The (010) surface plane of Mg5 S1 Se4 [#71] (8.1 Å thick film) was studied in rVV10, where its electron affinity equals 3.6 eV.
Within HSE06 hybrid DFT, Mo substituting for Nb in TiTa6Nb2 [P-3m1] (1 in 8) is found to have an electronic density of states near the Fermi level (within about 0.4 eV) of 1.043 states/eV per atom.
The (010) surface plane of C1 Ge2 Si5 [#8] (7.3 Å thick film) was studied in r2SCAN+D3(BJ)+SOC, where its electron affinity equals 4.4 eV.
the sodium lithium neptunium oxide NaLi3NpO5 [#8] was studied in HSE06 hybrid DFT, where its magnetic moment per atom equals 0.1 μ_B/atom.
Within HSE06 hybrid DFT, a neutral Nb vacancy in Ti3Nb2 [I4/mmm] (25-atom cell) is found to have an electronic density of states near the Fermi level (within about 0.4 eV) of 0.887 states/eV per atom.
Within r2SCAN meta-GGA, a neutral Co-on-Cu antisite in CoCu2Al4 [R-3m] (28-atom cell, from the pure elements) (remark: doubtful) is found to have an energy of formation of -0.1 eV.
Within r2SCAN meta-GGA, Sb incorporated on the W sublattice (SbW) in calcium wolframate [#15] (substituted fraction x = 1/4) is found to have an average distance from the impurity site to the 4 nearest atoms of 1.894 Å.
Within r2SCAN meta-GGA, Ti incorporated on the Sc sublattice (TiSc) (site 2 of 2) in scandium gallium nitride Sc4GaN5 [#139] (substituted fraction x = 1/20) is found to have a lattice constant a of 3.155 Å, a lattice parameter c of 22.19 Å, an average distance from the impurity site to the 6 nearest atoms of 2.154 Å and a volume change per atom of -0.745 %.
Al incorporated on the Ge sublattice (AlGe) (site 2 of 2) in Ge5 S1 Y8 [#82] (substituted fraction x = 1/10) was studied in DFT (PBEsol), where its electronic density of states near the Fermi level (within about 0.4 eV) equals 0.652 states/eV per atom.
Within HSE06 hybrid DFT, the (100) surface plane of Hg1 Li2 Se4 Si1 [#121] (8.6 Å thick film) is found to have a calculated bandgap of 1.4 eV.
The (11-20) surface of Ti4SiC2Sb [P-6m2] (7.8 Å film) was studied in r2SCAN meta-GGA, where its E_surf equals 1.9 J m⁻².
The (100) surface plane of Ac1 O1 P1 Zn1 [#129] (14.3 Å thick film) was studied in mBEEF, where its electron affinity equals 2.7 eV.
The (10-11) surface plane of tungsten dinitride [#181] (11.9 Å thick film) was studied in HSE06 hybrid DFT, where its ionization energy equals 5.2 eV.
Within HSE06 hybrid DFT, a neutral vacant Mn site (VMn) (site 2 of 2) in trimanganese tetroxide [#88] (28-atom simulation cell, O-rich chemical potentials) (remark: doubtful: it includes the strain energy of another functional's geometry) is found to have an energy of formation of 0.7 eV.
Within PET-OMat-S (machine-learned potential), Ga incorporated on the Mo sublattice (GaMo) in A15 trimolybdenum silicide [#223] (substituted fraction x = 1/24) is found to have a ΔE_sub of 1.5 eV.
the Sc-Cd-Ag compound Sc8Cd3Ag [#12] was studied in MACE-MPA-0 (machine-learned potential), where its atomic volume equals 23 Å³ per atom.